compound	symmetry	system	method	N(E) within ~0.4 eV of EF [states/eV per atom]
ordered Hf₀.₅Zr₀.₅C	P3̄m1	neutral Zrᵢ, 36-atom supercell	HISS	0.153